Simulation summary

formula  symmetry  method  result
tetragonal CaScIn2  P4/mmm  r²SCAN  N(EF) 0.49 per eV per atom
NaMg3(HPO4)2(PO4)  C2/c  r²SCAN+SOC  spin splitting of the valence band 0.00 meV; linear-in-k valence-band spin-splitting parameter 0.00 eV Å; spin splitting ΔCB 0.00 meV; conduction-band spin-splitting constant α 0.00 eV Å
La6GaSn  P4/mmm  r²SCAN  net magnetic moment μ 0.1 μB per atom
tetragonal Sc2MgPt4In  P4/mmm  r²SCAN  E_form -1.1 eV atom⁻¹